DFT results

With r2SCAN+rVV10, we obtain for HfSi (210) covered by K (110) a work of adhesion (at most twice the metal's surface energy) of 0.31 J/m².

With r2SCAN+rVV10, we obtain for Zn(0001) on HfSi2(101) (C49 structure) a work of adhesion (at most twice the metal's surface energy) of 1.39 J/m².

Calculations on Cd(0001) on Nb-ended Nb2AlC(0001) (211 MAX structure) with r2SCAN+rVV10 yield a work of adhesion (at most twice the metal's surface energy) of 1.03 J/m² and a contact angle of 0 degrees.

With r2SCAN+rVV10, we obtain for Hf-terminated HfB2 (0001) covered by Sb (0001) a work of adhesion (at most twice the metal's surface energy) of 0.42 J/m².